First-principles data

- Hg3As2I2 (C2/m), external pressure of 1 GPa: LDA lowest q = 0 optical phonon frequency ν_opt (minus sign if imaginary) 29.35 cm^-1
- AlNb2GaSb2 (P-4m2): HSE06 lowest q = 0 optical phonon frequency ν_opt (minus sign if imaginary) 101.3 cm^-1